First-principles data

Sn4S5 in I4/m, #87, (001) facet, d_slab = 11.1 Å by DFT-PBEsol => work function Φ 4.62 eV
AuCuNi3Sn2 in Cm, #8 by DFT-r2SCAN => smallest interatomic separation 2.356 Å